rhombohedral TiNp3Na4S8 (R-3m, no. 166); r2SCAN; Fermi-level density of states 0.054 per eV per atom